Computed values

Crystal  Space group  System  Functional  Remark  Result
monoclinic ZrO2  P21/c  Pb on Zr's site, charge +1, spin 1/2, about C1 symmetry, nucleus: O with 3 Zr at 2.06 to 2.14 Å, 4.94 Å from the atom with the most spin  HSE06  -  ¹⁷O isotropic hyperfine coupling constant -3.04 MHz; anisotropic ¹⁷O hyperfine coupling constant b (A∥ = a + 2b) -3.61 MHz; e²qQ/h for ¹⁷O 0.63 MHz; η_EFG 0.72; Voronoi spin population of the atom 0.020 electrons; PAW-sphere s spin population of the atom 0.001 electrons
the gas-phase ligand exchange InCl3 + Ga(CH3)3 → In(CH3)Cl2 + Ga(CH3)2Cl  -  -  CCSD(T)//ωB97X-D3(BJ)  not checked against measurements  298 K reaction enthalpy -47.7 kJ mol⁻¹
cleavage of one Al–N(CH₃)₂ bond in adsorbed Al(N(CH₃)₂)3 to give Al(N(CH₃)₂)2* + N(CH₃)₂* on the mixed-terminated (Al/Sc) Al₃Sc(111) slab precovered by 6.9 Cl atoms per nm²  -  supercell area of 2.03 nm²  RPBE//rev-vdW-DF2  -  apparent activation barrier, referenced to the gas-phase reactant 2.12 eV; change in transition-state energy from the clean surface, with both energies relative to the gas 1.88 eV
O-vacancy defect in an a-In-Al-O film composition of In:Al = 2:1 (atomic)  -  mean over sites, E_F = E_CBM, vs. ½O₂  r2SCAN  a learned potential made the glass; not checked against measurements  formation energy in charge state +2 3.04 eV